[r2SCAN+rVV10] CaSr4Te5 (#139): single-axis rms displacement u_rms (Sr, 298 K) = 0.106 Å, single-axis rms displacement u_rms (Ca, 298 K) = 0.121 Å, single-axis rms displacement u_rms (Te, 298 K) = 0.104 Å